{"formula": "vacancy–substitutional complex V_S–Nb_Mo in a freestanding 2H-MoS2 sheet", "xc": "r2SCAN+rVV10", "remark": "not checked against measurements", "pairing energy (neutral defects, positive if bound) [eV]": 0.19}
{"formula": "Mo on W's site beside an adatom of H in free-standing monolayer 2H-WS2", "xc": "r2SCAN+rVV10", "remark": "not checked against measurements", "pairing energy (neutral defects, positive if bound) [eV]": 0.21}
{"formula": "a vacancy of W beside an adatom of H in free-standing monolayer 2H-WSe2", "xc": "HSE06", "remark": "not checked against measurements", "pairing energy (neutral defects, positive if bound) [eV]": 2.36}